DFT results

With DFT-PBEsol, we obtain for LaPdGaAl2 in Imm2 a N(E) within ~0.2 eV of EF of 0.486 states/eV per atom, a G_VRH of 42.67 GPa, an E_Hill of 110.8 GPa, a direction-averaged Drude plasma frequency of 4.440 eV, a direction-averaged ρλ of 14.40 10⁻¹⁶ Ω m² and a Poisson's ratio from the Hill-averaged bulk and shear moduli of 0.299.

With AM05, we obtain for Au2AgZn in P4/mmm a N(E) within ~0.2 eV of EF of 0.263 states/eV per atom and a Fermi velocity averaged over the Fermi surface of 11.54 10⁵ m/s.